First-principles data

Q: What does r2SCANh give for ordered KHgSbTe₂.₅Se₀.₅ (#31)?
A: The net magnetic moment μ is 0.0 Bohr magnetons per atom.

Q: What does r2SCAN give for β-GaAlO₃?
A: The net magnetic moment μ is 0.0 Bohr magnetons per atom.

Q: What does r2SCAN+rVV10 give for TlSn₂PTe₂ (#164)?
A: The calculated bandgap is 0.0 eV.

Q: What does r2SCAN+rVV10 give for GaSO₃Cl₂F (#1)?
A: The volume per atom is 20 A^3/atom.